DFT results

CsRb₃Cd₂Sn₂ (space group No. 6), neutral Rb vacancy defect (site 1 of 3), 32-atom cell, from the pure elements by r²SCAN → formation energy E_f 1.21 eV
Mo₂N₃ (space group No. 8), (010) slab, 12.8 Å film by optB88-vdW (remark: doubtful) → work function Φ 4.48 eV
Si₂PN (space group No. 10) by vdW-DF2 → energy of mixing ΔE_mix (reference states: SiN and SiP, both in space group Pnnm) 254.5 meV atom⁻¹
ScPt₂Zn (space group No. 123) by PET-OMAD-S (machine-learned potential) → G_Hill 45.79 GPa, VRH Young's modulus 125.2 GPa, elastic stiffness coefficient c11 184.3 GPa, elastic stiffness coefficient c12 167.5 GPa, elastic stiffness coefficient c13 104.0 GPa, elastic stiffness coefficient c33 303.9 GPa
TaNbCN (space group P3m1), O substituting for N (site 3 of 3), 1 in 12 by r²SCAN+D3(BJ)-ATM → substitutional energy -1.21 eV
Be2Zn3SSe4 (space group I-4m2), (100) surface, 3.8 Å film by HSE06 → calculated bandgap 3.55 eV
GaAl₆P₃As₄ (space group No. 2), neutral P vacancy defect (site 2 of 2), 28-atom cell, from the pure elements by r²SCAN → formation energy E_f 0.77 eV
MgZrIrAl (space group F-43m) by PET-MAD-S 1.6 (machine-learned potential) → enthalpy of formation -0.62 eV atom⁻¹
Ti₃AsSe₃ (space group No. 176) by r²SCAN+SOC → mean density of states in a window of roughly ±0.4 eV centred on EF 0.667 states/eV per atom
In9SnBi2 (space group P4/mmm), neutral In vacancy (site 4 of 4), 24-atom cell, from the pure elements by HSE06 (remark: doubtful: it includes the strain energy of another functional's geometry) → formation energy E_f 0.11 eV
NiAl2 (space group I4/mmm), Zn substituting for Al (10-fold site), 1 in 20 by HSE06 → mean density of states in a window of roughly ±0.4 eV centred on EF 0.311 states/eV per atom
FeRh2S4 (space group Fd-3m) by PBEsol → mean density of states in a window of roughly ±0.4 eV centred on EF 0.565 states/eV per atom
MgPd₅Zn₂ (space group No. 139) by PBEsol → lowest zone-centre optic mode frequency (negative when imaginary) 113.5 cm-1
CoNi2Te2 (space group Ibam), (010) surface, 15.5 Å film by r²SCAN → mean distance to the closest neighbouring atom 2.475 Å, distance between the top and bottom atomic planes of the slab 13.61 Å, separation of the closest pair of atoms 2.455 Å
ZnAl₂Se₄ (space group No. 141) by r²SCAN → a 7.493 Å, cell parameter along the c axis 10.58 Å
Ge₄Bi₃InTe₁₀ (space group No. 6), neutral Bi vacancy defect (site 3 of 3), 36-atom cell, from the pure elements by HSE06 (remark: doubtful: it includes the strain energy of another functional's geometry) → formation energy E_f 0.79 eV
Ta2O5 (space group Cmcm), neutral Ta vacancy, 42-atom cell by r²SCAN → maximum site-projected spin moment 0.508 μB
BaPdTe (space group No. 194), Sr substitutional on Ba, 1 in 8 by vdW-DF2 (remark: doubtful: it includes the strain energy of another functional's geometry) → substitutional energy 0.29 eV
SrSnTeO₆ (space group No. 149) by HSE06 → calculated minimum vertical band gap 4.814 eV
Be₂Zn₂STe₃ (space group No. 115), Au substitutional on Be, 1 in 8 by HSE06 (remark: doubtful: it includes the strain energy of another functional's geometry) → substitutional energy 1.66 eV
MnCo₂ (space group No. 63), (001) slab, 9.7 Å film by PBEsol (remark: doubtful) → specific surface energy 3.13 J/m²
BaCdTiSe4 (space group P21/m) by HSE06 → calculated bandgap 2.15 eV
LaSnSe (space group No. 139) by PET-OMAD-S (machine-learned potential) → enthalpy of formation -1.33 eV atom⁻¹
TiCoAl2 (space group R-3m), (11-20) surface, 8.3 Å film by PBEsol → work function Φ 3.81 eV